Simulation summary

[HISS] a regular Si atom (as a self-trapping site) near the interface of HfO2/SiO2 on Si(001) (model 2), 1.9 Å into the amorphous SiO2 from interface 1, the upper (001) face of Si against SiO2, at a site bonded to 4 O (remark: one site in one model; shallow levels aren't counted): stable defect charge state q from VBM to CBM of Si = 0.00 e